Simulation summary

Zr2Ti3N5 (space group Immm), neutral Ti-on-Zr antisite defect (Ti_{Zr}), 50-atom supercell, referenced to the pure elements; GGA-PBEsol; formation energy E_f -0.10 eV
CoCuAl3(11-20) slab (space group R3m), d_slab = 6.8 Å; SevenNet-l3i5 (machine-learned potential); surface energy per unit area 1.12 J/m²
orthorhombic CsO4I(001) slab, d_slab = 21.6 Å; r2SCAN+rVV10; calculated minimum direct band gap 3.346 eV
fcc Cu; GGA-PBEsol; electronic density of states near the Fermi level (within about 0.4 eV) 0.293 states/eV per atom
La6AgGa(100) slab (space group I4/mmm), d_slab = 5.3 Å; HSE06; calculated energy gap 0.00 eV
LaIrIn2(010) slab (space group Cmcm), d_slab = 10.2 Å; BEEF-vdW; electronic density of states near the Fermi level (within about 0.2 eV) 0.618 states/eV per atom
MgHgS2(100) slab (space group Pna21), d_slab = 10.6 Å; HSE06; surface energy per unit area 0.36 J/m²
TaNbW2S8 (space group P-6m2), Sb substituting for S (site 2 of 4), 1 in 24; r2SCAN+D3(BJ); unit-cell edge length a 3.256 Å; c lattice constant 24.73 Å; mean dopant–neighbour distance over the 3 closest atoms 2.773 Å; relative variation of the volume per atom 1.446 %
AgTlI2(100) slab (space group I4/mcm), d_slab = 4.1 Å; r²SCAN; E_vac − E_CBM 3.41 eV
LaCuS2 (space group P3m1), (11-20) surface, 8.1 Å film; r²SCAN; E_vac − E_CBM 2.23 eV
VMo3Ru12 (space group Imm2); HISS; calculated energy gap 0.00 eV
In5GaP5As (space group Cm), Te substituting for P (site 5 of 5), 1 in 15; MACE-MPA-0 (machine-learned potential); substitution energy 0.11 eV